Calculated properties

Task: estimate the LDA result for zinc blende AlN with Si on 8.33% of the cation sites and C on 8.33% of the anion sites (stress-free, one quasi-random Al44Si4C4N44 cell) (remark: not checked against measurements).
Answer: relative energy with respect to the wurtzite phase 32.3 meV per formula unit

Task: estimate the GGA-PBEsol result for layered hexagonal Al0.75Sc0.25N co-doped with 8.33 cat% Mg and 8.33 cat% Zr, held flat (stress-free, one quasi-random Al28Sc12Zr4Mg4N48 cell) (remark: not checked against measurements).
Answer: relative energy with respect to the wurtzite phase 19.8 meV per formula unit

Task: estimate the HSE06 on r²SCAN+rVV10 geometries result for Cr-substituted GaN in the layered hexagonal phase, kept flat, with Cr at 16.7% cation-site occupancy (stress-free, one quasi-random Ga40Cr8N48 cell) (remark: not checked against measurements).
Answer: relative energy with respect to the wurtzite phase 327.1 meV per formula unit

Q: What does GGA-PBEsol give for zinc blende GaN with Be on 8.33% of the cation sites and Ti on 8.33% of the cation sites (stress-free, one quasi-random Ga40Be4Ti4N48 cell) (remark: not checked against measurements)?
A: The relative energy with respect to the wurtzite phase is 1.1 meV per formula unit.